According to r2SCAN meta-GGA, interstitial H in amorphous In-Ga-Sn-Zn oxide (In:Ga:Sn:Zn = 2:1:1:2) (145-atom sample no. 6) (remark: a learned potential made the glass; not checked against measurements; the RPA puts such levels lower in energy) has a transition level below conduction band (+1/-1, between each charge's most stable site, counting only the hydride at -1) of -1.33 eV.
According to HISS, interstitial H in a non-crystalline In-Sn-Zn mixed oxide (In:Sn:Zn = 4:1:1 by moles of metal) (mean value over the sites) (remark: a learned potential made the glass; not checked against measurements; some of its traps are shallow in r2SCAN, and may ionise in a larger cell) has a transition level below conduction band (+1/-1) of -0.76 eV and a transition level below conduction band (+1/-1, after any downhill hop at each charge) of -0.77 eV.
At the HISS level, F on O's site in amorphous In-Zn oxide (In:Zn = 1:3) (at an O site originally bonded to Zn at 1.95 Å, Zn at 1.99 Å, Zn at 2.04 Å, In at 2.08 Å) (remark: a learned potential made the glass; not checked against measurements; one site in one model; one of its charges may have a lower form; may include the glass's own relaxation; the ion has left its site, so it's more like an interstitial near a neutral vacancy; includes a lasting rearrangement of the glass) shows a transition level below conduction band (+1/-1) of -0.91 eV.
According to HSE06 hybrid DFT, amorphous gallium zinc oxide (5:1 Ga:Zn) with one O replaced by F (at an O site with original Ga–O bond lengths of 1.85, 1.85 and 1.89 Å) (remark: a learned potential made the glass; not checked against measurements; one site in one model; one of its charges may have a lower form; the ion has left its site, so it's more like an interstitial near a neutral vacancy; it settled at another place or with other bonds) has a transition level below conduction band (+1/-1) of 0.14 eV.
According to HISS, interstitial O in amorphous In-Ga-Zn oxide (In:Ga:Zn = 2:3:1) (at a site where it rests at charge 0 as a peroxide ion, with O bonded to Ga at 2.09 Å, In at 2.26 Å, In at 2.42 Å, and O bonded to In at 2.18 Å, In at 2.28 Å) (remark: a learned potential made the glass; not checked against measurements, and a related check on crystals missed; one site in one model; includes a lasting rearrangement of the glass) has a transition level below conduction band (0/-2) of 1.79 eV and a transition level above valence band (0/-2) of 1.99 eV.
According to HSE06 hybrid DFT, amorphous gallium zinc oxide (2:1 Ga:Zn) with one O replaced by F (7-site mean, nearest neighbours of the replaced O: 2 Ga, 1 Zn) (remark: a learned potential made the glass; not checked against measurements) has a transition level below conduction band (+1/-1) of -0.33 eV.
According to HISS, interstitial O in amorphous Ga-Zn oxide (Ga:Zn = 1:5) (at a site where it rests at charge 0 as a peroxide ion, with O bonded to Ga at 1.93 Å, Zn at 2.03 Å, Zn at 2.18 Å, and O bonded to Zn at 2.07 Å, Ga at 2.25 Å) (remark: a learned potential made the glass; not checked against measurements, and a related check on crystals missed; a single hole may be bound too weakly; one site in one model; includes a lasting rearrangement of the glass) has a transition level below conduction band (-1/-2) of 1.95 eV and a transition level above valence band (-1/-2) of 1.45 eV.
At the HISS level, missing oxygen atom in amorphous In-Ga-Sn oxide with In, Ga and Sn in the atomic ratio 1:1:1 (mean value over the sites) (remark: a learned potential made the glass; not checked against measurements; some of its traps are shallow in r2SCAN, and may ionise in a larger cell) shows a transition level below conduction band (+2/0) of -0.06 eV, a transition level below conduction band (+2/0, after any downhill hop at each charge) of -0.09 eV and a transition level below conduction band (+2/0, with both charges kept at one site) of 0.12 eV.
At the DD-PBE0 level, interstitial H in amorphous In-Si-O with an In/Si atomic ratio of 14/1 (model 3 (152 atoms/cell)) (remark: a learned potential made the glass; not checked against measurements) shows a transition level below conduction band (+1/-1, between each charge's most stable site, counting only the hydride at -1) of -0.79 eV and a transition level below conduction band (+1/-1, between each charge's most stable site) of -0.63 eV.
According to DD-PBE0, the F_O defect in amorphous InGaZnO4 with a low mass density of 5.53 g cm⁻³ (original local environment of the O site: 1 Zn at 1.82 Å, 1 Ga at 1.90 Å, 2 In at 2.21 and 2.49 Å) (remark: a learned potential made the glass; not checked against measurements; one site in one model; one of its charges may have a lower form; includes a lasting rearrangement of the glass) has a transition level below conduction band (+1/-1) of 0.04 eV.
At the DD-PBE0 level, amorphous indium gallium oxide (1:5 In:Ga) with one O replaced by N (at an O site with original Ga–O bond lengths of 1.84, 1.85 and 2.14 Å) (remark: a learned potential made the glass; not checked against measurements, and a related check on crystals missed; one site in one model) shows a transition level below conduction band (+1/-1) of 1.36 eV and a transition level above valence band (+1/-1) of 3.04 eV.
At the r2SCAN meta-GGA level, the fluorine-on-oxygen substitutional defect in amorphous indium-gallium-zinc oxide (In:Ga:Zn molar ratio of 1:1:2) (O site coordinated by two In (2.04, 2.17 Å) and two Zn (2.07, 2.10 Å) in the pristine host) (remark: a learned potential made the glass; not checked against measurements; one site in one model; one of its charges may have a lower form; in a larger cell the conduction band may take its electrons) shows a transition level below conduction band (+1/-1) of -0.58 eV.